DFT results

cubic Cu (copper) in Fm-3m, beryllium at a substitutional site by RPBE (remark: the same calculation in PBEsol missed its lab check) -> trace of the relaxation volume tensor -3.7 Å³, slope of the defect formation energy versus biaxial strain in the (111) plane (tensile positive) 37 meV/%, strain derivative of the defect formation energy under uniaxial tension along [100] 5 meV/%
gas-phase reaction Zr(iBu)(OMe)3 → ZrH(OMe)3 + Me2C=CH2 by r2SCAN-D4//PBE0-D3(BJ) (remark: not checked against measurements) -> enthalpy change of the reaction at 298 K 102.3 kJ mol⁻¹